DFT results

Crystal & Space group & Theory & Critical temperature within the anisotropic Migdal–Eliashberg formalism [K] & measured \\
\hline
La2AcTl & P4/mmm, tetragonal & anisotropic Eliashberg theory in PBEsol & 9.2 & - \\
LaBeSi & P63/mmc, hexagonal & anisotropic Eliashberg theory in PBEsol & 4.5 & - \\
C15 HfW2 & Fd-3m, cubic & anisotropic Eliashberg theory in PBEsol & 0.0 & - \\
YSbTe & P4/nmm, tetragonal & anisotropic Eliashberg theory in PBEsol & 0.3 & - \\
LiRh6BeP3 & P-6m2, hexagonal & anisotropic Eliashberg theory in PBEsol & 0.1 & - \\
ZrSiS & I4/mmm & anisotropic Eliashberg theory in PBEsol & 0.1 & - \\
Ra3Ba & Pm-3m, cubic & anisotropic Eliashberg theory in PBEsol & 0.0 & - \\
Y2Ru2In & P4/mbm & anisotropic Eliashberg theory in PBEsol & 4.0 & - \\
Ca2AgGa & Fm-3m & anisotropic Eliashberg theory in PBEsol & 0.4 & - \\
C49 HfGe2 & - & anisotropic Eliashberg theory in PBEsol & 0.0 & superconducting temperature = 2.2 K \\
LuScS2 & R-3m, rhombohedral & anisotropic Eliashberg theory in PBEsol & 5.4 & - \\
MgRh2Tl & Fm-3m & anisotropic Eliashberg theory in PBEsol & 0.0 & - \\
TiSiS & P4/nmm, tetragonal & anisotropic Eliashberg theory in PBEsol & 0.0 & - \\
ScAg2Al & Fm-3m & anisotropic Eliashberg theory in PBEsol & 0.0 & - \\
Ti2CBr2 & P-3m1, trigonal & anisotropic Eliashberg theory in PBEsol & 0.0 & - \\
YbCuSb2 & P4/nmm, tetragonal & anisotropic Eliashberg theory in PBEsol & 0.0 & - \\
Ca3Zn & Cmcm, orthorhombic & anisotropic Eliashberg theory in PBEsol & 0.0 & - \\
Th2PbSb & R-3m & anisotropic Eliashberg theory in PBEsol & 0.0 & - \\
MgPd2Cu & I4/mmm, tetragonal & anisotropic Eliashberg theory in PBEsol & 0.0 & - \\
LiN & Pmmm, orthorhombic & anisotropic Eliashberg theory in PBEsol & 0.0 & - \\
La2NBr & P63/mmc, hexagonal & anisotropic Eliashberg theory in PBEsol & 0.0 & - \\
BiNb2S4 & R-3m & anisotropic Eliashberg theory in PBEsol & 3.7 & - \\
LiCaAl4 & R-3m, rhombohedral & anisotropic Eliashberg theory in PBEsol & 2.3 & - \\
Th2Cu & I4/mcm & anisotropic Eliashberg theory in PBEsol & 3.2 & superconducting temperature = 3.49 K \\